{"formula": "Ga2O3 in the amorphous phase", "case": "O atom (of a hydroxyl; neighbours Ga at 1.86 Å (which has 4 O), Ga at 1.95 Å (5 O); H at 1.009 Å; 1.01 Å from the defect) at an O vacancy holding two H (charge +2; as one H on metal and a hydroxyl; the missing O was bonded to 3 Ga; nearest metals Ga at 1.7 Å, Ga at 2.1 Å, Ga at 2.9 Å, Ga at 3.3 Å and Ga at 3.4 Å)", "xc": "r2SCAN ΔSCF", "remark": "a learned potential made the glass; without the cell's charged background, about 0.2 eV higher per unit of positive charge", "core-electron binding energy shift ΔCEBE of O 1s from the O mean in the defect-free film [eV]": 1.39}
{"formula": "theta-alumina", "case": "hydrogen–vacancy defect pair (H_i–V_O), charge +1, at a 3-fold site of O, Cs symmetry, local vibrational mode: the only one, mainly a stretch of Al-H", "xc": "RPBE at r2SCAN's lattice", "remark": "the H fills the vacancy", "harm. freq. [cm^-1]": 1549}